Calculated properties

| Compound | System | Method | Remark | Initial-state O 1s binding-energy shift (relative to its element's mean in the defect-free film) [eV] | Initial-state O 1s binding-energy shift (relative to the same atom without the defect) [eV] |
|---|---|---|---|---|---|
| low-density non-crystalline InGaZnO4 (mass density 4.75 g/cm³) | O atom (bonded to 2 In, 1 Ga and 1 Zn; 3.50 Å from the defect) at an O vacancy holding one H (charge +1; as H on metal; the missing O was bonded to 2 In and 1 Ga; nearest metals Ga at 1.8 Å, In at 2.3 Å, In at 2.4 Å, Ga at 3.3 Å and Zn at 3.4 Å) | r²SCAN | not checked against measurements; a learned potential made the glass; without the cell's charged background, about 0.2 eV higher per unit of positive charge; with the core hole its sign may differ | 0.49 | 0.35 |